Simulation summary

Co4Ir (I4/m), (121) surface by r²SCAN (remark: on (121), O next to Co, H to Co and Ir) -> dissociation barrier of adsorbed H₂O (r2SCAN) 0.73 eV, kinetic barrier to dissociative adsorption of H₂O gas with the r2SCAN meta-GGA 0.28 eV, r2SCAN transition-state energy for H₂O dissociation 0.28 eV
Nb₂HfB₄ (Immm), (017) face by r²SCAN -> workfunction 4.1 eV
D019 AlTi₃, (0001) face by r²SCAN (remark: on (0001), nearest to Ti) -> kinetic barrier to dissociative adsorption of H₂ gas with the r2SCAN meta-GGA 0.02 eV, r2SCAN transition-state energy for H₂ dissociation 0.02 eV
AlCuSeS (I2₁2₁2₁) by HSE06 -> theoretical band-gap energy 2.7 eV
SnHg₃Mg₄Si₈P₁₆ (I4̄) by r²SCANh -> theoretical band-gap energy 0.0 eV
Mg₂TeO₅ (C2/c) by derived from HSE06, and from the study of self-trapping (r²SCAN, with the carrier's self-interaction removed), with any spin-orbit correction -> theoretical Eg (incl. any SOC shift) − STH level depth 2.32 eV
Cu₂RhLi (Cmmm) by r²SCAN -> modulus of elasticity in shear 49 GPa, tensile modulus 132 GPa
BaPbTi2O6 (Amm2) by HSE06 -> formation enthalpy -2.8 eV/atom
Nd₃IO₇ (C222₁) by DD-r²SCANH (remark: 4f levels left out) -> theoretical band-gap energy 3.0 eV
MoGa₂₄B₇N₃₂ (P1) by r²SCAN -> volumetric mass density 5.71 g/cm^3, decomposition energy (negative if stable) 240 meV per atom, cohesive energy (E_coh) 4.79 eV/atom
Pt₄Ni₃ (R3) by r²SCAN -> volume per atom 14 Å3/atom
IrV₁₂Ge₃ (Pmmm) by r²SCAN -> volumetric mass density 7.97 g/cm^3, decomposition energy (negative if stable) 4 meV per atom, cohesive energy (E_coh) 5.10 eV/atom, DOS at the Fermi level 1.06 per eV per atom
InCuSiS₄ (I4̄) by r²SCAN -> net spin moment 0.0 μB per atom
Cu3ScO6 (C2/m) by r²SCAN -> average surface energy of the equilibrium crystal shape 0.568 J/m^2, area fraction of the dominant facet family in the Wulff shape 56 %, Wulff shape flatness 2.58, elongation of the Wulff shape 1.12, sphericity of the Wulff shape 0.73, nanoparticle formation energy (size 5 nm) -1.236 eV/atom
Ba16HfZr12Ti3O48 (I4mm), (110) surface by r²SCAN -> E_surf 1.2 J/m^2
cation-ordered rock-salt NbLi₃O₄ by r²SCAN -> ion-clamped dielectric constant (r²SCAN) 3.70
Ga₂MgSiN₄ (I4̄2m) by r²SCAN+rVV10 -> volumetric mass density 4.72 g/cm^3, decomposition energy (negative if stable) 28 meV per atom, cohesive energy (E_coh) 5.01 eV/atom
hcp Fe (P63/mmc), no spin by r²SCAN+rVV10 -> volumetric mass density 9.48 g/cm^3, cohesive energy (E_coh) 4.30 eV/atom, DOS at the Fermi level 1.122 per eV per atom; vs measured: Fe (Im-3m): cohesive energy = 4.29 eV per atom (298 K); Fe (α (bcc), Im-3m): density = 7.86 g/cm³
Zn₂MgSe₃ (Cc) by the study of doping limits (r²SCAN, against HSE06's band edges) -> n-type doping limit below the conduction band minimum -0.11 eV, p-type doping limit relative to the valence band maximum -0.15 eV, minimum of the electron and hole doping limits -0.15 eV
Tc₂PaY (Fm3̄m) by r²SCAN -> formation enthalpy -0.1 eV/atom
Be₃As₂ (Ia3̄), nonmagnetic calculation by rev-vdW-DF2 -> formation enthalpy -0.1 eV/atom
TiZn₂O₄ (C2/m) by the study of doping limits (r²SCAN, against HSE06's band edges) -> p-type doping limit relative to the valence band maximum 1.61 eV, n-type doping limit below the conduction band minimum 0.52 eV
CuMgLuAs₂ (P3m1) by r²SCAN+rVV10 -> modulus of elasticity in shear 47 GPa, tensile modulus 117 GPa
Si₂Te (Cmcm) by r²SCANh -> net spin moment 0.0 μB per atom